Simulation summary

A nitrogen vacancy adjacent to gallium-site indium in GaN (charge +2, spin 1/2, about Cs symmetry, nucleus: Ga with 4 N at 1.92 to 1.99 Å, 6.33 Å from the atom with the most spin, mean of 2 alike) was studied in DD-PBE0 on HSE06 geometries (remark: rough, as it's sensitive to the k-mesh; the isotropic part lacks core polarization), where its isotropic ⁶⁹Ga hyperfine coupling a equals 16.1 MHz and its axial ⁶⁹Ga hyperfine coupling b (A∥ = a + 2b) equals 1.01 MHz.